1. α-Al₂O₃ (R3̄c, #167), O-site Cl complexed with Al-site Zr (ClO–ZrAl), charge 0, spin 1, about C1 symmetry, nucleus: O with 3 Al at 1.79 to 1.90 Å and 1 Zr at 2.11 Å, 2.11 Å from the atom with the most spin: PBEsol on HSE06 geometries (remark: the ground state is unsure) a_iso(¹⁷O) 1.12 MHz, axial component of the ¹⁷O hyperfine tensor, (A∥ − A_iso)/2 -3.05 MHz, e²qQ/h for ¹⁷O 2.06 MHz, net spin within the atom's Voronoi cell 0.090 electrons
2. m-HfO₂, Hf-site Ta complexed with interstitial N (Ta_Hf–Nᵢ), charge -3, spin 1/2, about C1 symmetry, nucleus: O with 3 Hf at 2.04 to 2.19 Å, part of the defect, 3.21 Å from the atom with the most spin: PBEsol on HSE06 geometries a_iso(¹⁷O) -8.06 MHz, axial component of the ¹⁷O hyperfine tensor, (A∥ − A_iso)/2 -5.06 MHz, e²qQ/h for ¹⁷O 1.88 MHz, net spin within the atom's Voronoi cell 0.042 electrons